DFT results

## MoSi2 in I4/mmm, slip by 1/2[1-11] on (110), between atomic planes 2.20 Å apart, under 3% compressive strain along the plane's normal, counting the work against that constant stress
PBEsol on r²SCAN geometries results
remark: not checked against measurements
unstable stacking fault energy (relaxed only along the normal): 2608 mJ/m²

## Σ83 (119)[1-10] symmetric tilt grain boundary in diamond-cubic Si
r2SCAN results
remark: not checked against measurements
work of cleaving the perfect crystal on the boundary's planes: 3.95 J/m²

## a-Al₂O₃ with an OH site density of 7.2 sites/nm², MoCl5 adsorbed on a full inhibitor layer of CF3C2H4SH (bound by CF3C2H4SH + OH* → C3H4SF3* + H2O; 2.7 per nm²), less one molecule per cell,, 1.11 nm² cell
r²SCAN+rVV10 results
remark: one patch of a glass that a learned potential made; the slab has a lower form
shortest distance from the molecule's Cl to the surface's H: 2.12 Å
shortest distance from the molecule's Mo to an inhibitor's S: 2.49 Å
height of the precursor's Mo above the undisturbed layer's top heavy atom: -1.9 Å
net Bader charge of the adsorbed molecule: -0.46 e

## argutite (GeO₂), Cu(Ge), in its lowest form at each charge
HSE06 results
remark: the supercell may bias an open shell's anisotropy; not checked against measurements
slope of the formation energy with tensile biaxial strain in the (001) plane (charge -1, Fermi level at the valence band top): -34 meV/%
slope of the formation energy with tensile strain under uniaxial stress along [100] (charge -1, Fermi level at the valence band top): -9 meV/%

## isolated Ne⁰–Mg⁰ atom pair, lowest electronic state found, the interaction energy over the bare nuclei's repulsion
scalar-relativistic r²SCAN results
remark: not checked against measurements
screening function (1.4 Å apart): 0.00399
screening function (1.5 Å apart): 0.00284
screening function (1.6 Å apart): 0.00209
screening function (1.8 Å apart): 0.00127
screening function (2 Å apart): 0.000858
screening function (2.2 Å apart): 0.000615

## clean Si(001)-2×1 at an in-plane strain of −1.5%, reaction Pb (adatom) + Si (top layer) → Pb (top layer) + Si (adatom) (an adatom's exchange into the top layer), 2.29 nm² cell
r²SCAN+rVV10 results
remark: not checked against measurements
reaction energy: 0.37 eV

## N dangling bond (back-bonded to two Ga and one Al) near the Al₂O₃/Al₀.₂₅Ga₀.₇₅N(0001) interface, 1.3 Å into the Al0.25Ga0.75N from interface 2, the N face, (000-1), of Al0.25Ga0.75N against Al2O3
HISS results
remark: one site in one model; the same calculation in HSE06 failed its lab check on Si and SiC
transition level above valence band of Al0.25Ga0.75N (0/-1): 2.01 eV

## hexagonal La₂O₃ in P-3m1, no. 164, v(O), charge -2, spin 1, on the O site with 4 La at a mean 2.39 Å, about C3v symmetry, nucleus: O with 4 La at 2.31 to 2.44 Å, 2.42 Å from the atom with the most spin, mean of 3 alike
HSE06 results
isotropic ¹⁷O hyperfine coupling a: -1.53 MHz
axial ¹⁷O hyperfine coupling b (A∥ = a + 2b): -1.74 MHz
quadrupole coupling eQVzz/h of ¹⁷O: 1.21 MHz
field-gradient asymmetry η: 0.72
net spin on the atom (in its Voronoi cell): 0.134 electrons
net p spin on the atom (in its PAW sphere): 0.022 electrons

## amorphous In-Ga-Zn oxide (In:Ga:Zn = 2:1:1), Zn atom (bonded to 4 O at 1.90 to 2.05 Å), defect-free, quenched sample 2
r2SCAN results
remark: such values missed their lab check; a learned potential made the glass; the sign means little, as η is near 1
quadrupole coupling C_Q of ⁶⁷Zn: 15.9 MHz
field-gradient asymmetry η: 0.98

## zinc-blende AsGa, vanadium incorporated on the gallium sublattice, net spin 2 μB at charge 0 and 3 μB at charge -1
r2SCAN results
remark: one charge would lose its carrier to a band; such energies were too low in their lab check
vertical emission energy if radiative (hole capture at charge -1): 0.95 eV

## H-transfer step from adsorbed CCHCHCHC to the Ni(111) surface, CCHCHCHC* → CCHCCHC* + H*
optB88-vdW//rev-vdW-DF2 results
remark: the same calculation in rev-vdW-DF2 missed its lab check
activation barrier from the adsorbed reactant: 1.42 eV

## gas-phase dissociative electron attachment e⁻ + Si2H5(NiPr2) → SiH3SiH2N(CH(CH3)2)CHCH3⁻ (rearranged) + CH3, parent molecule: (diisopropylamino)disilane
PBE0-D3(BJ)//ωB97X-D3(BJ) results
remark: not checked against measurements
thermochemical threshold energy at 0 K: 2.13 eV

## H-transfer step from adsorbed CH₂NCHC(CH₂)O to the Cu(111) surface, CH₂NCHC(CH₂)O* → CH₂C(O)CHNCH* + H*
harmonic transition-state theory on rev-vdW-DF2 results
remark: this method missed its lab check on barriers
log10 of the forward rate constant in s⁻¹ (200 °C): 0.8
log10 of the forward rate constant in s⁻¹ (300 °C): 3.1
log10 of the forward rate constant in s⁻¹ (400 °C): 4.6
log10 of the backward rate constant in s⁻¹ (300 °C, per site at unit coverages): 8.2

## α-quartz O₂Si in P3₂21, no. 154, nearest-neighbor Ga(Si)–P(Si) pair, charge -1, spin 1/2, about C1 symmetry, nucleus: O with 1 P at 1.54 Å and 1 Ga at 1.83 Å, 1.54 Å from the atom with the most spin
DD-PBE0 on HSE06 geometries results
remark: this charge is never the stable one
isotropic ¹⁷O hyperfine coupling a: -15.6 MHz
axial ¹⁷O hyperfine coupling b (A∥ = a + 2b): -6.36 MHz
quadrupole coupling eQVzz/h of ¹⁷O: -7.29 MHz
net spin on the atom (in its Voronoi cell): 0.034 electrons

## gaseous CuCp(N2), name: (cyclopentadienyl)(dinitrogen)copper
ωB97M-V//ωB97X-D3(BJ) results
remark: the ion is at best metastable
N 2p share of the extra electron's orbital in the relaxed anion: 84 %
Cu 4s share of the extra electron's orbital in the relaxed anion: 7 %
share of the extra electron's orbital in the relaxed anion that lies outside the free atoms' occupied shells: 6 %
root-mean-square radius of the extra electron's orbital in the relaxed anion: 1.7 Å

## a-TiO₂ with an OH site density of 4.1 sites/nm², reaction Ru(tmm)(CO)3 → Ru(tmm)(CO)2* + CO (Ru(tmm)(CO)3 = tricarbonyl(trimethylenemethane)ruthenium) at a full inhibitor layer of acetic acid (bound by AcOH + OH* → C2H3O2* + H2O; 4.1 per nm²), less one molecule per cell,, 1.46 nm² cell
rev-vdW-DF2//r²SCAN+rVV10 results
remark: not checked against measurements; one patch of a glass that a learned potential made
reaction energy (from the separated reactants to the adsorbed products): 0.67 eV
reaction energy (from the separated reactants to the separated products): 0.92 eV

## a-In–Ga–Zn–O with cation ratio In:Ga:Zn = 2:3:1, In atom (bonded to 6 O; 3.63 Å from the defect) at an O vacancy holding one H (charge -1; as H on metal; the missing O was bonded to 1 In and 2 Ga; nearest metals Ga at 2.0 Å, In at 2.1 Å, Ga at 2.2 Å, Ga at 2.6 Å and Ga at 3.4 Å)
r2SCAN results
remark: not checked against measurements; a learned potential made the glass; it may ionize in a larger cell; metals trap two of the electrons, and in HSE06 such forms are almost never as stable as charge +1; without the cell's charged background, about 0.2 eV higher per unit of positive charge; with the core hole its sign may differ
initial-state In 1s binding-energy shift (relative to its element's mean in the defect-free film): -0.20 eV
initial-state In 1s binding-energy shift (relative to the same atom without the defect): -0.14 eV

## gas-phase dissociation GaMe(OEt) → GaMe + OEt
B2GP-PLYP-D3(BJ)//ωB97X-D3(BJ) results
remark: not checked against measurements; a structure keeps a stray imaginary mode
bond dissociation energy at 0 K: 2.37 eV

## BN in F-43m, C on N's site next to S on N's site, charge +1, Cs symmetry
HSE06 at r²SCAN's lattice results
mean distance from C to 3 B neighbours (for the defect's C, 96-site cell, one k-point): 1.573 Å

## F on O's site in amorphous Ga-Zn oxide (Ga:Zn = 2:1), at an O site originally bonded to Ga at 1.84 Å, Ga at 1.86 Å, Ga at 1.89 Å, Fermi level at the conduction band minimum, against ½F2 and ½O2
DD-PBE0 results
remark: a learned potential made the glass; not checked against measurements; one site in one model
formation energy (charge +1): 1.23 eV

## non-crystalline Al₂O₃ on (001)-oriented In₂O₃ in the bixbyite structure, O atom (bonded to 2 Al at 1.93 to 1.98 Å and 2 In at 2.14 to 2.17 Å; at the interface) in a stack
r²SCAN ΔSCF on HSE06 geometries results
remark: atoms' shifts narrowly missed their lab check; one small model of the interface
core-level O 1s binding-energy shift (relative to the mean line inside the bixbyite In2O3): 0.64 eV

## the gas-phase reaction BH2I → BH2 + I
r²SCAN+rVV10//PBE0-D3(BJ) results
remark: not checked against measurements
reaction enthalpy at 298 K: 351.7 kJ/mol

## Nb₃PbS₆ in P6₃/mcm, no. 193, r2SCAN structure
r²SCAN+SOC results
ballistic conductance per area (across the (0001) plane): 0.0456 ×10¹⁵ S/m²
ballistic conductance per area (across the (10-10) plane): 0.241 ×10¹⁵ S/m²
ballistic conductance per area (across the (11-20) plane): 0.242 ×10¹⁵ S/m²
ballistic conductance per area (across the (10-11) plane): 0.229 ×10¹⁵ S/m²

## a-HfO₂ with an OH site density of 6.7 sites/nm², reaction OH* + PhPO3H2 → C6H6O3P* + H2O (PhPO3H2 = phenylphosphonic acid), 1.19 nm² cell
HSE06-D3(BJ)//r²SCAN+rVV10 results
remark: not checked against measurements; one patch of a glass that a learned potential made; other bonds change too
reaction energy (from the separated reactants to the separated products): -0.32 eV
desorption energy of the gaseous product: 2.11 eV

## C14 Ir₂Mg, r2SCAN structure
PBEsol + Boltzmann transport with a constant mean free path results
remark: not checked against measurements
transverse orbital magnetoresistance Δρ/ρ (averaged over three axes, with field times mean free path at 100 T nm): 2.6 %
transverse orbital magnetoresistance Δρ/ρ (averaged over three axes, with field times mean free path at 1000 T nm): 44 %
longitudinal orbital magnetoresistance Δρ/ρ (averaged over three axes, with field times mean free path at 100 T nm): 1.1 %
longitudinal orbital magnetoresistance Δρ/ρ (averaged over three axes, with field times mean free path at 1000 T nm): 15 %

## Sr-Mo co-doped m-ZrO₂ (P21/c), 6.25 cat% Sr and 6.25 cat% Mo, stress-free, one quasi-random Zr28Sr2Mo2O64 cell
PBEsol results
remark: not checked against measurements
mean optical permittivity: 5.52

## Al2Sc in Fd-3m, Al-Sc divacancy
r2SCAN results
remark: this method missed its lab check on diffusion in compounds
effective formation energy (stoichiometric crystal at 300 °C): 3.38 eV

## H-transfer step from adsorbed Co(C₂H₅)Cl to the Co(0001) surface, Co(C₂H₅)Cl* → Co(C₂H₄)Cl* + H*
rev-vdW-DF2 results
remark: this method missed its lab check
activation barrier from the adsorbed reactant: 0.60 eV

## interstitial Al in amorphous Ta₂N, relaxed from the largest voids, mean over sites
PBEsol on r²SCAN geometries results
remark: the same calculation in r2SCAN missed its lab check; a learned potential made the glass; a lower path may be missing; other atoms move most in some hops; the glass settled further at some sites; single hops understate the barrier to diffusion
barrier of the easiest single hop: 1.98 eV
solution energy at the easiest hop's saddle (against bulk Al): 1.88 eV

## La on Zr's site in a stack of monoclinic ZrO2(010) between TiN(001) electrodes, 2.7 Å from the electrode's outer plane at interface 1, at a site bonded to 1 N + 6 O, 9.2×10¹³ per cm²
r2SCAN results
remark: one site in one model; only its sign was checked against measurements
shift of the electron barrier (positive if the effective work function rises): 0.02 eV

## O₂ on Ru/Si-terminated RuSi(110) (CsCl prototype)
optB88-vdW//rev-vdW-DF2 results
remark: the same calculation in rev-vdW-DF2 missed its lab check
adsorption energy (negative if bound): -1.65 eV
formation energy (against H2O(g) and H2(g)): 3.12 eV

## free-standing (101) slab of tetragonal (P42/nmc) Hf₀.₅Zr₀.₅O₂ with 2 cation layers, indexed on a 3.6 × 3.6 × 5.2 Å cell, Hf and Zr in alternate planes, bare
one-shot HSE06 on r²SCAN+rVV10 orbitals and geometries results
remark: not checked against measurements; the k-mesh can miss a band edge
electron affinity (from the bulk band edge, face with the higher vacuum level): 2.37 eV
electron affinity (from the bulk band edge, face with the lower vacuum level): 2.33 eV